Simulation summary

PET-OMat-S (machine-learned potential) predicts that a (001)-oriented surface of zirconium disilicide (Cmcm) (11.0 Å thick film) has a surface energy σ of 1.5 J/m². PBE predicts that In_Cd (site 2 of 2) in MnCd2S3 (P3m1) (In doping level: 12.5%) (remark: not the ground state) has a lattice parameter a of 4.127 Å, a c of 10.11 Å, a mean dopant–neighbour distance over the 4 closest atoms of 2.594 Å and a relative change in mean atomic volume of 0.884 %. r2SCAN gives a (10-11)-oriented surface of aluminum (R-3m) (17.5 Å thick film) a mean nearest-neighbour distance of 2.597 Å, a film thickness measured between the outermost atomic centers of 16.14 Å and a minimum distance between any two atoms of 2.538 Å. PBE gives a (110)-oriented surface of Al2CuCo (Cmme) (4.2 Å thick film) a DOS within ~0.2 eV of EF of 0.770 states/eV per atom. r2SCAN gives a (11-20)-oriented surface of GaIn2AsSb2 (P3m1) (6.6 Å thick film) a valence band maximum below the vacuum level of 4.9 eV. rSCAN predicts that a (001)-oriented surface of lithium scandate (P41212) (9.9 Å thick film) has a calculated min. direct gap of 3.917 eV. r2SCAN predicts that V_Zr[0] in a sheet of zirconium pentatelluride (Zr-rich case, periodic cell with 36 atoms) (remark: doubtful: it includes the strain energy of another functional's geometry) has a ΔEf of 5.2 eV. MACE-MPA-0 (machine-learned potential) predicts that a (001)-oriented surface of Mo2W (Fmmm) (20.0 Å thick film) has a surface energy σ of 2.9 J/m². LDA predicts that a (101)-oriented surface of CuAl2-type NiTa2 (9.4 Å thick film) has a mean nearest-neighbour distance of 2.494 Å, a film thickness measured between the outermost atomic centers of 7.827 Å and a minimum distance between any two atoms of 2.384 Å. LDA+U gives CuSnF6 (P-1) a highest spin magnetic moment among all atomic sites of 0.806 μ_B. PET-OMat-S (machine-learned potential) gives zinc silicon nitride (P3m1) (remark: without LO-TO splitting) a highest-frequency Γ mode without LO–TO splitting of 976 1/cm. PBE+D3(BJ) gives a neutral S-on-Al antisite (next to 1 Al and 3 Se) in Al2SeS (P-6m2) (72-atom cell, from the pure elements) a ΔEf of 2.1 eV.